Relaxed structures from a DFT study of interstitial Fe in GaAlAs2 (P-4m2)

They can include metastable forms and reference structures, such as a clean host or a free molecule. Learned potentials proposed many of the starting structures, and made any amorphous part.

A periodic cell (Al12As24FeGa12, charge -2), relaxed in HSE06 with forces of up to 0.12 eV/Å left:
49
Lattice="-4.0142 -8.0284 -5.6691 4.0142 -8.0284 5.6691 -8.0284 4.0142 5.6691" pbc="T T T"
Al -2.033 -10.006 -2.847
Al -6.053 -6.021 -2.832
As -2.079 -12.005 -1.451
As -6.014 -8.019 -1.405
As -1.99 -8.02 -1.415
As -5.963 -4.022 -1.414
As -1.945 -4.016 -1.42
Ga -0.053 -12.154 -0.062
Ga -4.034 -12.014 0.033
Ga -3.994 -8.051 0.035
Ga 0.004 -8.057 0.027
Ga -8.019 -8.041 0.014
Ga -3.952 -4.02 -0.003
Ga -7.925 -4.033 0.052
As 0.001 -10.117 1.36
As -4.015 -6.021 1.438
As 0.03 -6.021 1.427
As -7.992 -1.994 1.433
As -3.977 -2.018 1.436
As 0.024 -1.922 1.355
As -4.065 -10.035 1.487
As -8.016 -6.052 1.465
As -0.025 -14.065 1.585
Al -1.985 -10.057 2.814
Al 1.976 -10.068 2.807
Al -1.988 -6.03 2.832
Al -10.017 -2.005 2.829
Al -1.949 -1.983 2.824
Al -6.105 -10.026 2.925
Al -6.025 -6.075 2.875
Al -5.986 -2.004 2.862
As 1.974 -8.075 4.208
As -1.956 -8.044 4.236
As -6.032 -4.035 4.237
As -2.009 -4.011 4.229
As -5.999 0.021 4.248
As -5.845 -12.044 4.265
As -5.885 -8.005 4.274
Fe -6.693 -10.016 5.312
Ga -8.035 -11.941 5.579
Ga -4.022 -4.009 5.648
Ga -3.931 -7.997 5.693
Ga 0.03 -8.045 5.675
Ga -7.988 0.028 5.699
As -4.001 -5.987 7.119
As -0.033 -6.026 7.093
As -4.025 -2.019 7.07
Al -5.986 -2.008 8.541
Al -2.022 -5.962 8.552

A periodic cell (Al12As24FeGa12, charge -2), relaxed in HSE06 with forces of up to 0.20 eV/Å left:
49
Lattice="-4.0142 -8.0284 -5.6691 4.0142 -8.0284 5.6691 -8.0284 4.0142 5.6691" pbc="T T T"
Al -2.013 -10.006 -2.843
Al -6.083 -6.024 -2.793
Al -1.999 -6.02 -2.784
As -2.058 -12.014 -1.457
As -6.015 -8.03 -1.404
As -1.984 -8.035 -1.4
As -5.968 -4.015 -1.411
As -1.94 -4 -1.415
Ga -0.068 -12.058 -0.028
Ga -4.022 -12.016 0.03
Ga -3.993 -8.04 0.034
Ga 0.019 -8.04 0.034
Ga -7.936 -4.046 0.046
Ga -3.945 -4.008 0.002
As 0 -10.065 1.408
As -8.024 -6.054 1.44
As -3.996 -6.012 1.413
As 0.033 -6.024 1.433
As -8.049 -2.002 1.416
As -4.007 -2.006 1.434
As 0.005 -1.976 1.412
As -4.034 -10.033 1.468
As -0.04 -14.049 1.603
Al -1.99 -10.046 2.832
Al -6.005 -6.008 2.814
Al -1.979 -6.024 2.828
Al -6.022 -2.003 2.832
Al -1.988 -1.995 2.837
Al -6.044 -10.027 2.891
As -5.875 -12.114 4.231
As 2.002 -8.076 4.202
As -1.954 -8.032 4.236
As -6.026 -4.015 4.226
As -2.007 -4.014 4.235
As -6.006 -0.006 4.239
As -5.899 -7.938 4.251
Fe -6.739 -10.021 5.294
Ga -3.92 -7.99 5.698
Ga 0.039 -8.044 5.673
Ga -4.012 -3.997 5.66
Ga -7.979 0.011 5.712
Ga -4.001 -0.028 5.684
As -4.006 -5.993 7.097
As -0.019 -6.032 7.073
As -4.003 -2.013 7.095
Al -6.022 -6.057 8.476
Al -2.01 -6.043 8.493
Al -5.973 -2.011 8.536
Ga -4.033 -4.002 11.298

A periodic cell (Al12As24FeGa12, charge -1, net moment 3 μB), relaxed in HSE06 with forces of up to 0.11 eV/Å left:
49
Lattice="-4.0142 -8.0284 -5.6691 4.0142 -8.0284 5.6691 -8.0284 4.0142 5.6691" pbc="T T T"
Al -2.009 -10.049 -2.818
Al -6.013 -6.031 -2.833
Al -2.006 -6.013 -2.824
As -2.02 -12.053 -1.413
As -5.998 -8.032 -1.426
As -2 -8.027 -1.421
As -6.004 -4.013 -1.432
As -2.012 -4.009 -1.416
Ga -3.983 -8.028 0.025
Ga 0.011 -8.024 0.015
Ga -7.993 -4.015 -0.014
Ga -4.011 -4.008 0.02
Fe -10.031 -4.021 1.348
As -0.004 -14.025 1.426
As -4.024 -10.051 1.423
As 0.006 -10.039 1.416
As -8.04 -6.051 1.422
As -4.023 -6.008 1.433
As 0.004 -6.012 1.42
As -8.034 -1.976 1.419
As -4.016 -2.01 1.432
As -0.01 -2.042 1.431
Al -6.026 -10.044 2.828
Al -2.004 -10.033 2.819
Al -6.036 -6.016 2.833
Al -2.001 -6.013 2.829
Al -6.032 -2.011 2.833
Al -2.001 -2.01 2.845
As -6.024 -12.047 4.209
As -6.021 -8.031 4.231
As -1.991 -8.027 4.223
As 2.002 -8.033 4.231
As -6.026 -4.014 4.241
As -6.016 -0.002 4.233
As -2.016 -4.017 4.255
Ga -8.022 -8.027 5.667
Ga -3.999 -8.022 5.656
Ga 0.01 -8.036 5.676
Ga 3.988 -8.034 5.661
Ga -4.025 -4.017 5.681
Ga -0.015 -4.032 5.688
Ga -8.017 -0.003 5.667
Ga -3.998 -0.008 5.659
As -4.019 -6.022 7.083
As -0.001 -6.035 7.097
As -4.021 -2.014 7.083
Al -6.018 -6.028 8.5
Al -2.009 -6.024 8.496
Al -6.019 -2.005 8.502

A periodic cell (Al12As24FeGa12, charge +4, net moment 4 μB), relaxed in HSE06 with forces of up to 0.10 eV/Å left:
49
Lattice="-4.0142 -8.0284 -5.6691 4.0142 -8.0284 5.6691 -8.0284 4.0142 5.6691" pbc="T T T"
Fe -4.023 -8.01 -2.87
Al -6.09 -5.921 -2.847
As -2.03 -12.057 -1.426
As -6.025 -8.005 -1.415
As -1.997 -8.013 -1.42
As -6.018 -3.97 -1.404
As -2.037 -3.96 -1.415
Ga -4.023 -12.023 -0.012
Ga -8.028 -3.98 -0.022
Ga -4.025 -3.995 0.002
Ga -4.008 -8.01 0.097
As -0.001 -14.016 1.413
As -4.01 -10.041 1.429
As -0.014 -10.027 1.446
As -7.997 -5.987 1.399
As -4.012 -5.985 1.436
As -0.011 -5.998 1.438
As -8.01 -1.986 1.405
As -4.031 -1.975 1.403
As 0.001 -1.997 1.408
Al -6.021 -10.013 2.809
Al -2.021 -10.004 2.836
Al -9.964 -6.072 2.814
Al -6.016 -6.019 2.827
Al -2.016 -6.012 2.834
Al -2.076 -2.063 2.822
Al -6.02 -1.997 2.812
Al -9.964 -1.918 2.82
As -5.994 -12.021 4.223
As -5.991 -8.026 4.239
As -2.008 -8.008 4.248
As 1.975 -8.007 4.223
As -6.007 -4.003 4.218
As -6.011 0.035 4.202
As -2.006 -4.018 4.259
Ga -8.017 -7.885 5.548
Ga -0.011 -8.005 5.643
Ga -4.017 -4.011 5.644
Ga -8.021 -0.103 5.553
Ga -3.998 -8.001 5.655
Ga -7.904 -4.001 5.715
Ga -4.12 0.006 5.72
As -4.014 -6.001 7.075
As -0.014 -6.005 7.069
As -3.998 -2.014 7.075
Al -5.999 -5.993 8.469
Al -2.015 -5.984 8.459
Al -6 -1.996 8.465
Ga -4.014 -3.991 11.183

A periodic cell (Al12As24FeGa12, charge +3, net moment 5 μB), relaxed in DD-RSH-CAM:
49
Lattice="-4.0142 -8.0284 -5.6691 4.0142 -8.0284 5.6691 -8.0284 4.0142 5.6691" pbc="T T T"
Fe -4.019 -8.029 -2.844
Al -6.105 -5.939 -2.837
As -2.031 -12.079 -1.422
As -6.047 -8.024 -1.413
As -1.977 -8.032 -1.412
As -6.021 -3.992 -1.413
As -2.036 -3.982 -1.415
Ga -8.028 -4.002 -0.004
Ga -4.031 -4.013 0.016
Ga -4.012 -8.034 0.127
As 0 -14.026 1.417
As -4.013 -10.064 1.448
As -7.989 -6.004 1.414
As -4.015 -5.999 1.442
As -8.003 -2.005 1.406
As -4.038 -1.999 1.411
As 0.003 -2.029 1.412
As -0.011 -10.05 1.461
As -0.011 -6.015 1.46
Al -6.025 -10.033 2.831
Al -9.954 -6.099 2.832
Al -2.088 -2.089 2.836
Al -6.024 -2.017 2.833
Al -9.95 -1.933 2.831
Al -2.02 -10.021 2.856
Al -6.011 -6.044 2.853
Al -2.023 -6.034 2.855
As -5.988 -12.04 4.22
As -5.987 -8.05 4.239
As -2.007 -8.027 4.244
As 1.968 -8.029 4.22
As -6.008 -4.023 4.215
As -6.006 0.018 4.197
As -2.01 -4.037 4.257
Ga -8.012 -7.902 5.563
Ga -8.017 -0.13 5.566
Ga -3.995 -8.017 5.675
Ga -0.015 -8.028 5.664
Ga -4.02 -4.037 5.665
Ga -0.016 -4.009 5.678
Ga -7.888 -4.019 5.752
Ga -4.136 -0.013 5.757
As -4.01 -6.024 7.087
As -0.021 -6.024 7.069
As -3.995 -2.039 7.084
Al -5.994 -6.014 8.486
Al -2.015 -6 8.478
Al -5.994 -2.017 8.485
Ga -4.014 -4.01 11.191

A periodic cell (Al12As24FeGa12, charge +2, net moment 4 μB), relaxed in DD-RSH-CAM with forces of up to 0.11 eV/Å left:
49
Lattice="-4.0142 -8.0284 -5.6691 4.0142 -8.0284 5.6691 -8.0284 4.0142 5.6691" pbc="T T T"
Al -2.021 -10.029 -2.827
Al -6.065 -6.033 -2.802
Al -2.014 -6.027 -2.827
As -2.06 -12.022 -1.411
As -6.054 -8.028 -1.406
As -2.066 -8.028 -1.426
As -6.052 -4.035 -1.402
As -2.055 -4.042 -1.404
Ga -8.049 -8.016 0.025
Ga -4.057 -8.031 0.014
Ga -8.056 -4.024 0.018
Ga -4.057 -4.014 0.027
Ga -11.944 -4.003 0.082
As -0.034 -10.102 1.405
As -4.062 -10.037 1.427
As -8.059 -6.019 1.441
As -4.066 -6.026 1.426
As -0.051 -5.939 1.412
As -8.048 -2.019 1.433
As -0.034 -14.044 1.475
As -4.047 -2.034 1.467
As -0.037 -1.999 1.467
Al -6.053 -10.039 2.844
Fe 0.008 -8.041 2.802
Al -6.063 -6.001 2.838
Al -2.104 -5.959 2.85
Al -2.104 -10.095 2.859
Al -6.06 -2.004 2.851
Al -2.046 -1.996 2.869
As -6.026 -12.042 4.234
As -6.041 -8.016 4.221
As -6.039 -4.008 4.246
As -6.024 -0.007 4.248
As -2.087 -8.029 4.287
As 2.033 -8.032 4.31
As -2.042 -3.997 4.27
Ga -8.051 -8.153 5.591
Ga -8.067 -3.998 5.59
Ga -8.042 0.125 5.598
Ga -4.049 -4.001 5.682
Ga -0.042 -4.018 5.692
Ga -4.137 -8.018 5.753
Ga -0.027 -8.043 5.782
As -4.019 -5.996 7.115
As -0.028 -6.007 7.118
As -4.034 -2.005 7.098
Al -5.99 -6.084 8.526
Al -2.021 -6.029 8.529
Al -6.006 -1.955 8.508

A periodic cell (Al12As24FeGa12, charge +1, net moment 3 μB), relaxed in DD-RSH-CAM:
49
Lattice="-4.0142 -8.0284 -5.6691 4.0142 -8.0284 5.6691 -8.0284 4.0142 5.6691" pbc="T T T"
Al -6.023 -6.064 -2.85
Al -2.013 -5.958 -2.766
Al -2.035 -10.121 -2.75
As -5.904 -4.018 -1.516
As -2.003 -12.107 -1.383
As -6.037 -8.029 -1.412
As -2.011 -8.034 -1.421
As -1.983 -3.97 -1.391
Ga -7.855 -4.002 -0.12
Ga -4.036 -8.035 0.008
Ga -3.986 -4.013 0.032
As 0.011 -14.048 1.427
As -4.019 -10.04 1.434
As 0.008 -10.028 1.41
As -8.056 -5.991 1.416
As -4.023 -6.028 1.426
As -0.015 -6.034 1.432
Fe -10.022 -4.035 1.362
As -8.041 -2.024 1.405
As -4.019 -2.007 1.441
As -0.008 -2.021 1.439
Al -6.022 -10.026 2.845
Al -1.996 -10.003 2.808
Al -6.034 -5.999 2.831
Al -2.02 -6.024 2.842
Al -6.032 -2.025 2.837
Al -2.02 -1.999 2.858
As -6.025 -8.012 4.221
As -2.017 -8.028 4.244
As 1.941 -8.034 4.198
As -6.007 -4.013 4.241
As -2.011 -4.016 4.236
As -6.023 -0.013 4.228
As -5.998 -12.046 4.254
Ga 3.904 -8.037 5.616
Ga -8 -8.021 5.668
Ga -4.03 -8.019 5.658
Ga -0.028 -8.033 5.687
Ga -8.003 -4.009 5.662
Ga -4.004 -4.014 5.675
Ga -0.021 -4.015 5.682
Ga -7.995 -0.018 5.681
Ga -4.038 0.003 5.674
As -4 -6.023 7.096
As -0.006 -6.021 7.098
As -4.005 -2.004 7.095
Al -6.015 -6.029 8.478
Al -2.003 -6.033 8.514
Al -6.02 -2.01 8.477

A periodic cell (Al12As24FeGa12, charge +4), relaxed in DD-RSH-CAM with forces of up to 0.19 eV/Å left:
49
Lattice="-4.0142 -8.0284 -5.6691 4.0142 -8.0284 5.6691 -8.0284 4.0142 5.6691" pbc="T T T"
Fe -4.029 -8.017 -2.878
Al -6.078 -5.941 -2.848
As -2.026 -12.048 -1.427
As -6.061 -8.013 -1.398
As -1.969 -8.002 -1.414
As -6.021 -3.974 -1.414
As -2.033 -3.966 -1.43
Ga -4.015 -12.021 -0.011
Ga -8.028 -3.985 -0.028
Ga -4.021 -3.995 -0.017
Ga -4.013 -8.012 0.057
As -0.007 -13.983 1.394
As -4.011 -10.033 1.441
As -0.008 -10.018 1.448
As -7.998 -5.989 1.417
As -4.008 -5.986 1.434
As -0.004 -6.004 1.446
As -8.01 -1.982 1.41
As -4.027 -1.983 1.414
As 0.007 -2.042 1.394
Al -6.021 -10.013 2.809
Al -2.014 -10.003 2.825
Al -9.979 -6.063 2.805
Al -6.006 -6.017 2.819
Al -2.01 -6.014 2.82
Al -2.063 -2.052 2.818
Al -6.018 -1.992 2.808
Al -9.978 -1.924 2.806
As -5.999 -12.022 4.227
As -5.999 -8.021 4.237
As -2.005 -8.009 4.249
As 1.982 -8.009 4.228
As -6.002 -4 4.221
As -6.026 0.028 4.215
As -1.999 -4.019 4.256
Ga -4.001 -7.997 5.645
Ga -0.005 -8.004 5.643
Ga -8.021 -7.897 5.568
Ga -4.01 -4.008 5.637
Ga -8.039 -0.081 5.578
Ga -7.921 -3.999 5.702
Ga -4.109 0.007 5.705
As -4.013 -6.002 7.09
As -0.015 -6.006 7.088
As -4.004 -2.013 7.094
Al -6.004 -5.988 8.468
Al -2.015 -5.989 8.467
Al -6.005 -1.994 8.473
Ga -4.012 -3.992 11.212

A periodic cell (Al12As24FeGa12, charge -2), relaxed in DD-RSH-CAM with forces of up to 0.18 eV/Å left:
49
Lattice="-4.0142 -8.0284 -5.6691 4.0142 -8.0284 5.6691 -8.0284 4.0142 5.6691" pbc="T T T"
Al -2 -9.988 -2.827
Al -6.068 -6.036 -2.774
Al -2.013 -6.017 -2.736
As -2.021 -12.015 -1.44
As -6.008 -8.046 -1.393
As -1.965 -8.032 -1.382
As -6.014 -4.017 -1.406
As -1.943 -3.981 -1.394
Ga -0.028 -12.062 -0.011
Ga -8.008 -8.063 0.024
Ga -3.972 -8.027 0.042
Ga -8.019 -4.038 0.023
Ga -3.981 -4.013 -0.018
Ga 0.034 -8.018 0.065
As -4.012 -10.053 1.44
As 0.016 -10.058 1.429
As -8.019 -6.028 1.442
As -3.974 -5.993 1.426
As -8.108 -2.002 1.398
As -4.031 -2.012 1.427
As 0.006 -1.967 1.435
As 0.084 -6.005 1.467
As -0.036 -14.004 1.624
Al -1.996 -10.051 2.836
Al -5.994 -5.991 2.819
Al -1.95 -6.039 2.831
Al -6.067 -2.008 2.819
Al -2.016 -1.989 2.84
Al -6.006 -10.069 2.86
As -5.931 -12.153 4.201
As -1.961 -8.05 4.224
As 2.001 -8.091 4.222
As -5.92 -7.965 4.193
As -6.041 -4.011 4.219
As -2.012 -4.02 4.218
As -5.998 -0.018 4.223
Fe -6.777 -10.052 5.229
Ga -4.025 -3.976 5.632
Ga -3.936 -7.982 5.673
Ga 0.041 -8.038 5.67
Ga 3.97 -7.995 5.676
Ga -0.013 -4.001 5.669
Ga -7.964 0.02 5.718
As -4.005 -5.975 7.075
As 0.012 -6.026 7.067
As -3.986 -2.031 7.094
Al -1.991 -6.061 8.46
Al -6.006 -6.034 8.493
Al -5.914 -2.023 8.587

A periodic cell (Al12As24FeGa12, charge -2), relaxed in DD-RSH-CAM with forces of up to 0.13 eV/Å left:
49
Lattice="-4.0142 -8.0284 -5.6691 4.0142 -8.0284 5.6691 -8.0284 4.0142 5.6691" pbc="T T T"
Al -1.999 -10.01 -2.818
Al -6.122 -6.025 -2.755
Al -1.996 -6.006 -2.755
As -2.018 -12.014 -1.437
As -6.016 -8.04 -1.404
As -1.965 -8.028 -1.399
As -5.979 -4.003 -1.417
As -1.947 -3.987 -1.394
Ga -4.012 -12.029 0.005
Ga -0.036 -12.003 0.008
Ga -3.983 -8.032 0.019
Ga -7.943 -4.057 0.043
Ga -3.963 -4.01 0.013
Ga -0.029 -0.039 0.005
Ga 0.034 -8.018 0.058
As -4.006 -10.037 1.423
As 0.009 -10.037 1.443
As -8.04 -6.064 1.431
As -3.988 -6.017 1.424
As -8.08 -2 1.4
As -4.026 -2.013 1.435
As 0.063 -6.013 1.47
As 0.003 -1.998 1.454
As -0.061 -14.043 1.627
Al -6.017 -10.036 2.808
Al -1.996 -10.046 2.833
Al -6.016 -5.976 2.784
Al -1.969 -6.028 2.83
Al -6.047 -2.006 2.819
Al -2.008 -2.002 2.845
As -5.888 -12.124 4.205
As 2.009 -8.075 4.227
As -1.958 -8.038 4.223
As -5.906 -7.936 4.202
As -6.043 -4.01 4.212
As -2.006 -4.018 4.221
As -6.024 -0.008 4.224
Fe -6.703 -10.039 5.264
Ga -4.016 -4.003 5.638
Ga -3.93 -7.982 5.684
Ga 0.03 -8.049 5.679
Ga -7.978 0.008 5.727
Ga -4.014 -0.025 5.666
As -4.024 -5.984 7.085
As -0.019 -6.026 7.078
As -4.003 -2.02 7.077
Al -2.021 -6.067 8.465
Al -6.005 -6.048 8.5
Al -5.927 -2.012 8.57

A periodic cell (Al12As24FeGa12, charge -1, net moment 3 μB), relaxed in DD-RSH-CAM:
49
Lattice="-4.0142 -8.0284 -5.6691 4.0142 -8.0284 5.6691 -8.0284 4.0142 5.6691" pbc="T T T"
Al -5.999 -6.061 -2.855
Al -2.001 -10.079 -2.783
Al -1.996 -5.983 -2.786
As -5.925 -4.015 -1.527
As -2.047 -12.081 -1.405
As -5.986 -8.04 -1.419
As -2.003 -8.029 -1.412
As -2.022 -3.98 -1.41
Ga -0.009 -12.045 -0.012
Ga -7.841 -4.007 -0.05
Ga -4.02 -4.006 0.034
Ga -3.971 -8.034 0.064
Fe -10.01 -4.02 1.339
As 0.002 -14.035 1.412
As 0.002 -10.046 1.393
As -8.042 -6.037 1.42
As -4.032 -6.001 1.445
As -0.014 -5.997 1.413
As -8.034 -1.985 1.423
As -4.02 -2.008 1.437
As -0.019 -2.045 1.437
As -4.041 -10.063 1.45
Al -6.029 -10.065 2.848
Al -1.994 -10.01 2.789
Al -6.035 -5.996 2.833
Al -2.005 -6.008 2.827
Al -6.023 -2.016 2.832
Al -2.007 -2.017 2.847
As -6.032 -8.025 4.213
As -1.997 -8.024 4.219
As 1.952 -8.036 4.176
As -6.026 -4.007 4.234
As -6.021 -0.004 4.228
As -6.006 -12.051 4.268
As -2.026 -4.018 4.253
Ga 3.899 -8.044 5.635
Ga -4.006 -8.016 5.654
Ga 0.007 -8.028 5.69
Ga -8.001 -4.004 5.69
Ga -4.026 -4.015 5.692
Ga -0.043 -4.034 5.712
Ga -8.025 0.002 5.666
Ga -3.994 -0.017 5.662
As -4.012 -6.023 7.094
As -0.009 -6.032 7.124
As -4.018 -2.014 7.102
Al -6.025 -6.031 8.471
Al -2.007 -6.009 8.513
Al -6.032 -2.003 8.479

A periodic cell (Al12As24FeGa12, charge +4, net moment 4 μB), relaxed in DD-RSH-CAM with forces of up to 0.14 eV/Å left:
49
Lattice="-4.0142 -8.0284 -5.6691 4.0142 -8.0284 5.6691 -8.0284 4.0142 5.6691" pbc="T T T"
Fe -4.023 -8.01 -2.867
Al -6.085 -5.927 -2.847
As -2.031 -12.053 -1.432
As -6.069 -8.006 -1.393
As -1.955 -8.01 -1.398
As -6.02 -3.971 -1.408
As -2.038 -3.965 -1.424
Ga -4.02 -12.019 -0.014
Ga -8.029 -3.984 -0.021
Ga -4.024 -3.997 -0.003
Ga -4.008 -8.01 0.08
As -0.002 -13.981 1.393
As -4.012 -10.036 1.436
As -8.002 -5.988 1.415
As -4.01 -5.986 1.439
As -8.012 -1.984 1.411
As -4.028 -1.98 1.412
As 0 -2.033 1.387
As -0.011 -10.024 1.457
As -0.007 -6.001 1.453
Al -6.022 -10.014 2.807
Al -2.02 -10.004 2.833
Al -9.971 -6.065 2.816
Al -6.012 -6.014 2.822
Al -2.017 -6.011 2.832
Al -2.069 -2.059 2.821
Al -6.02 -1.999 2.808
Al -9.97 -1.923 2.816
As -5.994 -12.021 4.219
As -5.993 -8.022 4.229
As -2.006 -8.008 4.245
As 1.974 -8.009 4.219
As -6 -4.001 4.217
As -6.016 0.03 4.195
As -2.004 -4.018 4.255
Ga -8.018 -7.876 5.542
Ga -8.024 -0.114 5.546
Ga -0.009 -8.008 5.644
Ga -4.013 -4.01 5.644
Ga -4 -8 5.651
Ga -7.895 -3.999 5.718
Ga -4.131 0.009 5.722
As -4.013 -6.003 7.085
As -0.012 -6.003 7.075
As -4.003 -2.013 7.086
Al -6.001 -5.995 8.469
Al -2.011 -5.985 8.459
Al -6 -1.996 8.469
Ga -4.015 -3.99 11.185

A periodic cell (Al12As24FeGa12, charge +1, net moment 3 μB), relaxed in HSE06:
49
Lattice="-4.0142 -8.0284 -5.6691 4.0142 -8.0284 5.6691 -8.0284 4.0142 5.6691" pbc="T T T"
Al -6.025 -6.017 -2.834
As -2.117 -8.029 -1.485
As -2.001 -11.995 -1.396
As -6.041 -8.022 -1.427
As -2.015 -4.066 -1.391
As -6.018 -4.013 -1.431
Ga -0.162 -8.03 -0.103
Ga -4.006 -12.041 0.03
Ga -4.067 -8.029 0.025
Ga -8.017 -4.014 0.001
Ga -4.036 -4.016 0.016
As -0.016 -14.049 1.405
As -4.007 -10.034 1.435
As 0.017 -10.009 1.417
As -8.014 -6.019 1.422
As -4.021 -6.021 1.432
As 0.025 -6.048 1.413
As -8.022 -2.017 1.427
As -4.024 -2.011 1.428
As -0.01 -2.009 1.407
Al -6.012 -10.05 2.848
Al -1.996 -10.025 2.849
Al -2.002 -6.058 2.823
Al -10.039 -6.031 2.796
Al -10.048 -2 2.797
Al -6.022 -2 2.849
Al -2.011 -1.985 2.822
Al 2.026 -10.106 2.903
Al -6.02 -6.036 2.854
Al 2.036 -5.958 2.9
As -6.012 -12.043 4.249
As -6.021 -8.044 4.244
As 2.002 -8.03 4.247
As -1.947 -4.021 4.194
As -6.031 0.009 4.239
As -2.015 -8.031 4.257
As -6.04 -4.018 4.267
Ga -3.897 -4.016 5.62
Ga -8.011 -12.042 5.661
Ga -8.005 -8.021 5.674
Ga -4.026 -8.049 5.668
Ga -0.019 -8.035 5.678
Ga -8.013 -0.004 5.671
Ga -4.03 0.017 5.657
Fe -6.026 -4.027 7.026
As -4.013 -6.037 7.091
As -0.003 -6.029 7.091
As -4.006 -1.996 7.086
Al -2.002 -6.008 8.51

A periodic cell (Al12As24FeGa12, net moment 2 μB), relaxed in DD-RSH-CAM with forces of up to 0.11 eV/Å left:
49
Lattice="-4.0142 -8.0284 -5.6691 4.0142 -8.0284 5.6691 -8.0284 4.0142 5.6691" pbc="T T T"
Al -6.006 -6.057 -2.852
Al -1.999 -10.113 -2.77
Al -1.993 -5.949 -2.775
As -5.921 -4.015 -1.514
As -2.029 -12.09 -1.386
As -6.018 -8.035 -1.421
As -2.002 -8.029 -1.436
As -2.007 -3.972 -1.39
Ga -7.858 -4.008 -0.08
Ga -4.005 -8.032 0.02
Ga -4.007 -4.011 0.043
As 0.01 -14.043 1.424
As -4.029 -10.042 1.439
As 0.004 -10.037 1.403
As -8.046 -6.027 1.42
As -4.024 -6.021 1.438
As -0.012 -6.014 1.417
Fe -10.02 -4.026 1.357
As -8.037 -2.001 1.424
As -4.02 -2.002 1.437
As -0.008 -2.024 1.446
Al -6.022 -10.043 2.841
Al -1.996 -10.01 2.8
Al -6.031 -6 2.829
Al -2.006 -6.015 2.834
Al -6.023 -2.017 2.836
Al -2.01 -2.011 2.849
As -6.014 -12.048 4.248
As -6.032 -8.019 4.215
As -2.014 -8.028 4.232
As 1.945 -8.035 4.184
As -6.014 -4.011 4.233
As -2.011 -4.017 4.245
As -6.027 -0.009 4.233
Ga 3.901 -8.038 5.614
Ga -8.017 -8.03 5.668
Ga -4.027 -8.021 5.654
Ga -0.015 -8.027 5.684
Ga -7.999 -4.008 5.669
Ga -4.009 -4.016 5.682
Ga -0.03 -4.027 5.708
Ga -8.012 0.003 5.682
Ga -4.02 -0.016 5.665
As -4.008 -6.026 7.092
As -0.008 -6.033 7.12
As -4.014 -2.013 7.102
Al -6.018 -6.035 8.473
Al -2.009 -6.027 8.513
Al -6.028 -2 8.479

A periodic cell (Al12As24FeGa12, charge +1, net moment 3 μB), relaxed in DD-RSH-CAM:
49
Lattice="-4.0142 -8.0284 -5.6691 4.0142 -8.0284 5.6691 -8.0284 4.0142 5.6691" pbc="T T T"
Al -6.024 -6.017 -2.833
As -2.127 -8.029 -1.499
As -2 -11.989 -1.397
As -6.045 -8.023 -1.434
As -2.017 -4.071 -1.392
As -6.017 -4.012 -1.437
Ga -0.172 -8.032 -0.112
Ga -4.005 -12.042 0.033
Ga -4.071 -8.027 0.024
Ga -8.018 -4.012 -0.002
Ga -4.039 -4.019 0.019
As -0.019 -14.047 1.407
As -4.009 -10.031 1.44
As 0.015 -10.01 1.426
As -8.014 -6.016 1.425
As -4.021 -6.023 1.442
As 0.025 -6.048 1.416
As -8.023 -2.018 1.435
As -4.026 -2.01 1.432
As -0.011 -2.01 1.412
Al -6.011 -10.047 2.848
Al -1.998 -10.026 2.848
Al -1.998 -6.059 2.821
Al -10.04 -6.032 2.792
Al -10.051 -1.999 2.794
Al -6.021 -2.002 2.849
Al -2.013 -1.984 2.819
Al 2.029 -10.113 2.91
Al -6.022 -6.034 2.854
Al 2.036 -5.952 2.908
As -6.014 -12.044 4.242
As -6.018 -8.041 4.239
As 2.002 -8.031 4.248
As -1.938 -4.021 4.183
As -6.03 0.007 4.234
As -2.016 -8.031 4.251
As -6.04 -4.018 4.26
Ga -3.888 -4.016 5.611
Ga -8.011 -12.042 5.662
Ga -4.023 -8.052 5.669
Ga -8.002 -8.018 5.676
Ga -0.02 -8.033 5.679
Ga -8.012 -0.006 5.672
Ga -4.031 0.016 5.66
Fe -6.025 -4.026 7.034
As -4.011 -6.038 7.094
As -0.003 -6.03 7.101
As -4.003 -1.996 7.093
Al -2.004 -6.01 8.511

A periodic cell (Al12As24FeGa12, charge +1, atomic moments summing to 2.9 μB), relaxed in r2SCAN:
49
Lattice="-4.0142 -8.0284 -5.6691 4.0142 -8.0284 5.6691 -8.0284 4.0142 5.6691" pbc="T T T"
Al -6.025 -6.016 -2.834
As -2.113 -8.026 -1.482
As -2.001 -12.002 -1.398
As -6.037 -8.022 -1.428
As -2.018 -4.06 -1.392
As -6.016 -4.011 -1.434
Ga -0.156 -8.03 -0.103
Ga -4.005 -12.038 0.028
Ga -4.064 -8.027 0.027
Ga -8.013 -4.022 -0.001
Ga -4.038 -4.018 0.016
As -0.016 -14.048 1.406
As -4.006 -10.033 1.436
As 0.02 -10.007 1.415
As -8.014 -6.022 1.424
As -4.02 -6.021 1.434
As 0.025 -6.049 1.41
As -8.024 -2.021 1.422
As -4.024 -2.012 1.428
As -0.011 -2.008 1.408
Al -6.011 -10.048 2.848
Al -1.994 -10.023 2.849
Al -2.002 -6.053 2.828
Al -10.04 -6.032 2.799
Al -10.046 -1.997 2.798
Al -6.023 -2 2.845
Al -2.012 -1.987 2.825
Al 2.031 -10.097 2.901
Al -6.02 -6.037 2.854
Al 2.039 -5.969 2.896
As -6.01 -12.042 4.249
As -6.02 -8.043 4.244
As 1.999 -8.03 4.249
As -1.958 -4.02 4.206
As -6.028 0.005 4.24
As -2.015 -8.03 4.256
As -6.045 -4.016 4.265
Ga -3.911 -4.02 5.637
Ga -8.01 -12.039 5.66
Ga -4.025 -8.051 5.666
Ga -8.004 -8.023 5.672
Ga -0.021 -8.034 5.683
Ga -8.012 -0.003 5.669
Ga -4.026 0.018 5.654
Fe -6.032 -4.031 7.019
As -4.01 -6.045 7.096
As -0.002 -6.026 7.091
As -4.006 -1.99 7.085
Al -1.998 -6.009 8.513
